| compound | space group | theory | remark | result | observed |
|---|---|---|---|---|---|
| Re | Fm-3m, No. 225 | GGA-PBEsol | doubtful | C44 237.7 GPa | - |
| Ga2AlPSb2 | I-4m2 | PET-OMat-S (machine-learned potential) | - | C44 40.29 GPa; Voigt-Reuss-Hill Poisson ratio ν_VRH 0.243; theoretical Vickers hardness (H_v, empirical model) 4.899 GPa; longitudinal sound velocity v_l (polycrystalline) 4.589 km/s; speed of sound (shear waves, polycrystal) 2.673 km/s; elastic Debye temperature θ_D 294.7 K | - |
| ordered Cd0.75Zn0.25S | P-4m2, No. 115 | PET-OMAD-S (machine-learned potential) | - | C44 28.01 GPa; Voigt-Reuss-Hill Poisson ratio ν_VRH 0.358; longitudinal sound velocity v_l (polycrystalline) 4.368 km/s; speed of sound (shear waves, polycrystal) 2.052 km/s; elastic Debye temperature θ_D 240.9 K | - |
| Al4P3As | P-4m2 | PET-OMAD-S (machine-learned potential) | - | C44 53.28 GPa; Voigt-Reuss-Hill Poisson ratio ν_VRH 0.279; theoretical Vickers hardness (H_v, empirical model) 6.165 GPa; longitudinal sound velocity v_l (polycrystalline) 7.000 km/s; speed of sound (shear waves, polycrystal) 3.874 km/s; elastic Debye temperature θ_D 465.4 K | - |
| In3STe2 | P-3m1, No. 164 | PET-OMAD-S (machine-learned potential) | - | C44 20.44 GPa; Voigt-Reuss-Hill Poisson ratio ν_VRH 0.347; longitudinal sound velocity v_l (polycrystalline) 3.335 km/s; speed of sound (shear waves, polycrystal) 1.614 km/s; elastic Debye temperature θ_D 180.9 K | - |
| delafossite CuAlO2 | R-3m, No. 166 | GGA-PBEsol | - | C44 37.93 GPa; Voigt-Reuss-Hill Poisson ratio ν_VRH 0.304; longitudinal sound velocity v_l (polycrystalline) 7.549 km/s; speed of sound (shear waves, polycrystal) 4.007 km/s; elastic Debye temperature θ_D 620.3 K | - |
| InN | Cmc21 | PET-OMAD-S (machine-learned potential) | - | C44 42.78 GPa; Voigt-Reuss-Hill Poisson ratio ν_VRH 0.333; longitudinal sound velocity v_l (polycrystalline) 5.305 km/s; speed of sound (shear waves, polycrystal) 2.654 km/s; elastic Debye temperature θ_D 355.3 K | InN (P63mc): Debye temperature 660 K (calorimetric, fit over narrow temperature range, heat capacity Debye fit) |
| Cd2BeSeTe2 | I-4m2, No. 119 | PET-OMat-S (machine-learned potential) | - | C44 25.81 GPa; Voigt-Reuss-Hill Poisson ratio ν_VRH 0.306; longitudinal sound velocity v_l (polycrystalline) 3.624 km/s; speed of sound (shear waves, polycrystal) 1.915 km/s; elastic Debye temperature θ_D 206.7 K | - |
| TiAgAl2 intermetallic | P-6m2, No. 187 | EAM (force field) | doubtful: it relaxed to a cell whose proportions differ from the given one's by over 8% | C44 15.78 GPa; Voigt-Reuss-Hill Poisson ratio ν_VRH 0.368; longitudinal sound velocity v_l (polycrystalline) 4.908 km/s; speed of sound (shear waves, polycrystal) 2.240 km/s; elastic Debye temperature θ_D 290.4 K | - |
| RbSnAs (rubidium tin arsenide) | P63mc, No. 186 | PET-MAD-S 1.6 (machine-learned potential) | - | C44 17.17 GPa; Voigt-Reuss-Hill Poisson ratio ν_VRH 0.254; longitudinal sound velocity v_l (polycrystalline) 3.184 km/s; speed of sound (shear waves, polycrystal) 1.828 km/s; elastic Debye temperature θ_D 187.6 K | - |
| Ti2MoCN2 | I4/mmm | PET-MAD-S 1.6 (machine-learned potential) | - | C44 65.16 GPa; Voigt-Reuss-Hill Poisson ratio ν_VRH 0.312; longitudinal sound velocity v_l (polycrystalline) 8.122 km/s; speed of sound (shear waves, polycrystal) 4.249 km/s; elastic Debye temperature θ_D 660.8 K | - |
| ScNi2In | Fm-3m | GGA-PBEsol | - | C44 79.87 GPa; Voigt-Reuss-Hill Poisson ratio ν_VRH 0.311; longitudinal sound velocity v_l (polycrystalline) 5.234 km/s; speed of sound (shear waves, polycrystal) 2.743 km/s; elastic Debye temperature θ_D 372.0 K | - |